DFT results

Hf₂S₃Se [P3m1], As_S defect (site 3 of 3), 1/12 substitution
functional: vdW-DF-cx
remark: doubtful
net spin magnetisation per cell: 0.202 μ_B
largest atomic spin magnetic moment: 0.056 μ_B

CsCNS [Pnma], B_C defect, 1/8 substitution
functional: DFT-PBEsol
net spin magnetisation per cell: 1 μ_B
largest atomic spin magnetic moment: 0.352 μ_B

K4I3Cl [Pm-3m], Te substituting for Cl, 1 in 4
functional: DFT-PBE
net spin magnetisation per cell: 1 μ_B
largest atomic spin magnetic moment: 0.416 μ_B

tetragonal TiSrO₃ [I4/mcm], Br_O defect (4-fold site), 16.7% Br doping
functional: DFT-PBE
net spin magnetisation per cell: 1 μ_B
largest atomic spin magnetic moment: 0.379 μ_B

Ge3SiC [R3m], Al substituting for Si (site 1 of 2), 1 in 8
functional: hybrid DFT (HSE06)
remark: doubtful
net spin magnetisation per cell: 0.492 μ_B
largest atomic spin magnetic moment: 0.046 μ_B

Cu₂SrO₂ [I4₁/amd], F_O defect, 12.5% F doping
functional: PBE+D3(BJ)
net spin magnetisation per cell: 0.920 μ_B
largest atomic spin magnetic moment: 0.126 μ_B

WCoBa₂O₆ [Fm-3m], Coᵢ⁰ defect, 30-atom supercell
functional: DFT-PBEsol
net spin magnetisation per cell: 8.002 μ_B
largest atomic spin magnetic moment: 2.419 μ_B

Al₂PAs [Pm], Se_As defect (site 2 of 3), 1/6 substitution
functional: DFT-PBE
remark: doubtful
net spin magnetisation per cell: 0.111 μ_B
largest atomic spin magnetic moment: 0.002 μ_B

KSnP [P63mc], neutral Sn vacancy, 24-atom cell
functional: DFT (r2SCAN)
net spin magnetisation per cell: 1.996 μ_B
largest atomic spin magnetic moment: 0.260 μ_B

zinc-blende InAs [F-43m], neutral In vacancy, 32-atom cell
functional: DFT (r2SCAN)
remark: doubtful: the moment doesn't fit the electron count, so bands are partly filled on this k-mesh
net spin magnetisation per cell: 1.888 μ_B
largest atomic spin magnetic moment: 0.166 μ_B

2H-WSe₂ [P6₃/mmc], As_Se defect, 1-in-16 doping, with -0.5% equibiaxial strain parallel to (0001)
functional: DFT-PBE
remark: doubtful
net spin magnetisation per cell: 0.205 μ_B
largest atomic spin magnetic moment: 0.043 μ_B

Al₂GaInN₄ [Cm], Gaᵢ⁰ defect, 32-atom supercell
functional: DFT-PBE
remark: doubtful: the moment doesn't fit the electron count, so bands are partly filled on this k-mesh
net spin magnetisation per cell: 0.889 μ_B
largest atomic spin magnetic moment: 0.125 μ_B

PbCaS₂ [R-3m], Cu_Ca defect, 1/7 substitution
functional: DFT-PBEsol
remark: doubtful: the moment doesn't fit the electron count, so bands are partly filled on this k-mesh
net spin magnetisation per cell: 0.658 μ_B
largest atomic spin magnetic moment: 0.205 μ_B

PbCl2, Te substituting for Cl in a sheet, 7.14% Te
functional: DFT-PBEsol
net spin magnetisation per cell: 1 μ_B
largest atomic spin magnetic moment: 0.272 μ_B

BN, Ge_N defect in a sheet, 1/16 substitution
functional: DFT-PBEsol
net spin magnetisation per cell: 1 μ_B
largest atomic spin magnetic moment: 0.191 μ_B

YGaAl4N6 [Cm], neutral N interstitial, 36-atom cell
functional: DFT-PBEsol
net spin magnetisation per cell: 1 μ_B
largest atomic spin magnetic moment: 0.358 μ_B

ZrHf₄S₁₀, As_S defect (site 3 of 3) in a sheet, 10% As doping
functional: DFT-PBE
remark: doubtful
net spin magnetisation per cell: 0.199 μ_B
largest atomic spin magnetic moment: 0.095 μ_B

FeLi₃F₆ [P-31m], Ni_Li defect (site 2 of 2), 1/9 substitution
functional: DFT (LDA)
net spin magnetisation per cell: 16 μ_B
largest atomic spin magnetic moment: 3.759 μ_B

MnS [R-3m], Nᵢ⁰ defect, 28-atom supercell
functional: DFT (LDA)
net spin magnetisation per cell: 0.997 μ_B
largest atomic spin magnetic moment: 4.338 μ_B

ZnMgO₂ [R-3m], V_Mg⁰ defect, 64-atom supercell
functional: DFT-PBEsol
remark: doubtful: the moment doesn't fit the electron count, so bands are partly filled on this k-mesh
net spin magnetisation per cell: 1.471 μ_B
largest atomic spin magnetic moment: 0.110 μ_B

Na₃ClI₂ [P-3m1], Naᵢ⁰ defect, 24-atom supercell
functional: DFT (LDA)
remark: doubtful
net spin magnetisation per cell: 0.000 μ_B
largest atomic spin magnetic moment: 0.000 μ_B

Hf₂BiLiO₆ [R3], Cd_Li defect, 1/4 substitution
functional: DFT-PBEsol
remark: doubtful
net spin magnetisation per cell: 0.260 μ_B
largest atomic spin magnetic moment: 0.030 μ_B

NiO [Fm-3m], Cu substituting for Ni, 25% Cu
functional: hybrid DFT (HSE06)
remark: not the ground state
net spin magnetisation per cell: 6.163 μ_B
largest atomic spin magnetic moment: 1.752 μ_B

Zn₃CdO₄ [Pm], Cu_Cd defect, 1/4 substitution
functional: DFT-PBEsol
net spin magnetisation per cell: 1.074 μ_B
largest atomic spin magnetic moment: 0.572 μ_B

Ti₃ZrO₈ [P2], P_O defect (site 3 of 4), 1/16 substitution
functional: LDA+U
net spin magnetisation per cell: 1 μ_B
largest atomic spin magnetic moment: 0.462 μ_B

ZnCdMg₂O₄ [P3m1], Cl_O defect (next to 1 Mg and 3 Zn), 25% Cl doping
functional: DFT-PBEsol
remark: doubtful
net spin magnetisation per cell: 0.281 μ_B
largest atomic spin magnetic moment: 0.069 μ_B

Hf3S5Se, As substituting for S (site 1 of 2) in a sheet, 20% As
functional: SCAN
remark: doubtful: the moment doesn't fit the electron count, so bands are partly filled on this k-mesh
net spin magnetisation per cell: 0.840 μ_B
largest atomic spin magnetic moment: 0.190 μ_B

GeSiO₄ [P-42₁m], N_O defect (next to 2 Ge and 1 Si), 12.5% N doping
functional: revTPSS
net spin magnetisation per cell: 1 μ_B
largest atomic spin magnetic moment: 0.558 μ_B

antifluorite Li₂Se, As_Se defect, 1/16 substitution
functional: MS2
net spin magnetisation per cell: 1 μ_B
largest atomic spin magnetic moment: 0.227 μ_B

skutterudite CoSb₃, Ni_Co defect, 12.5% Ni doping
functional: DFT-PBE
remark: doubtful
net spin magnetisation per cell: 0.242 μ_B
largest atomic spin magnetic moment: 0.045 μ_B

KMgH3 [Pm-3m], neutral Mg vacancy, 40-atom cell
functional: PBE+D3
remark: doubtful: the moment doesn't fit the electron count, so bands are partly filled on this k-mesh
net spin magnetisation per cell: 0.893 μ_B
largest atomic spin magnetic moment: 0.068 μ_B

HfCoNiSi2 [I-4m2], neutral Ni vacancy, 25-atom cell
functional: DFT-PBEsol
remark: doubtful
net spin magnetisation per cell: 0.000 μ_B